DFT results

crystal & system & theory & E(ε) − E(0) [meV/atom] & mean in-plane stress (negative in compression) [GPa] \\
\hline
tetragonal barium peroxide & -4.5% biaxial strain parallel to (110), zero out-of-plane strain & DFT-r2SCAN & 49.96 & -11.80 \\